DFT results

We ran r2SCAN+D3(BJ) on Sb substituting for S (site 2 of 3) in Ga8Te5S3 (P3m1) (1 in 9) and found that its lattice constant a is 3.926 Å, its unit-cell parameter c is 32.58 Å, its average nearest-neighbor distance at the 3-coordinate dopant site is 2.635 Å and its change in average atomic volume is 0.735 %.